Computed values

With optB86b-vdW, we obtain for monoclinic silicon arsenide a ρ of 3.76 g cm⁻³ and a formation energy ΔEcp relative to the most competing phases of -25 meV/atom. In the lab, it shows a density of 3.76 g/cm³. With r²SCAN, we obtain for rhombohedral intermetallic Co₂Ni₃ [R3̄m, #166] a volume of 10.6 Å³ per atom. Calculations on monoclinic LiTlHPO₃ [C2, #5] (scheme: MBD-FI, parts: layers) with HSE06 without dispersion (on r²SCAN+rVV10's structures) yield an exfoliation energy E_exf at the HSE06 level with no vdW term of -1.4 meV Å⁻². With r²SCAN, we obtain for a (011̄5)-oriented surface of rhombohedral intermetallic Hf₃Co₈Ga [R3̄m, #166] a surface formation energy of 2.28 J m⁻². Calculations on the (001) surface of MoSb2O6 [C2/m] with HSE06, as a correction to r²SCAN+rVV10 (remark: the crystal distorts in a learned potential) yield an ionisation potential at the HSE06 level of 6.99 eV and a depth of the HSE06 conduction band minimum below the vacuum level of 4.50 eV. With r²SCAN+U, we obtain for monoclinic Ba(VO)₂(PO₄)₂ [Cc, #9] an E_f of -2.71 eV atom⁻¹. Calculations on monoclinic intermetallic CeCoGa [C2/m, #12] with r²SCAN yield a bulk modulus B0 of 91 GPa. With r²SCAN, we obtain for orthorhombic AgInTeSe [I2₁2₁2₁, #24] a ρ of 5.76 g cm⁻³, a formation energy ΔEcp relative to the most competing phases of 12 meV/atom and an E_coh per atom of 2.96 eV atom⁻¹.